Simulation summary

ThTe2Br2 [C2/m, monoclinic] | HSE06+D3 | cell volume per atom 33.1 Å3/atom
Ca3Ga3NbSi2O14 [P321, trigonal] | DFT (r2SCAN) | cell volume per atom 12.3 Å3/atom
hedenbergite (CaFeSi2O6) | r2SCAN+U | density 3.64 g/cm^3 | formation energy with respect to competing phases -8 meV/atom; vs expt.: density 3.55 g/cm³ (hedenbergite (monoclinic pyroxene))
Ag8Al7RhO16 [P-3m1] | r2SCANh | net spin moment 0.00 Bohr magnetons per atom
Ba3CaSn2O6 [P-3m1], (0001) surface | DFT (r2SCAN) | γ_surf 0.55 J/m²
Ta2Ni3Si [P63/mmc, hexagonal] | DFT (r2SCAN) | B0 240 GPa
RaPb7Zr4Ti4O24 [Fmm2, orthorhombic] | r2SCANh | calculated band-gap energy 3.31 eV
AcRh2In2 [P4/nmm, tetragonal] | DFT (r2SCAN) | cell volume per atom 22.9 Å3/atom
Mg2ZnTe3 [Cc] | optB86b-vdW | cell volume per atom 32.1 Å3/atom
K5Br4Cl [R-3m] | r2SCAN+rVV10 | density 2.69 g/cm^3 | formation energy with respect to competing phases 2 meV/atom | cohesive energy (E_coh) 3.22 eV/atom
Ti15SiO32 [P1, triclinic] | DFT (r2SCAN) | shear modulus 86 GPa | E 224 GPa
BeCr2O4 [Pnma, orthorhombic] | r2SCAN+rVV10 | density 4.69 g/cm^3 | formation energy with respect to competing phases -5 meV/atom | cohesive energy (E_coh) 5.90 eV/atom; vs expt.: density 4420 kg/m³
HgZrS2 [P-1, triclinic] | vdW-DF3-opt2 | net spin moment 0.00 Bohr magnetons per atom
BaSi4O9 [P321, trigonal], Li interstitial defect | r2SCAN, against HSE06's band edges | position of the defect's donor level below E_CBM 0.47 eV | ionization energy of the deepest defect level, measured from the nearer band edge 0.47 eV
Sc3AuN [Imma, orthorhombic] | DFT (r2SCAN) | net spin moment 0.00 Bohr magnetons per atom
CoHf6N4 [Cmcm] | DFT (r2SCAN) | shear modulus 141 GPa | E 349 GPa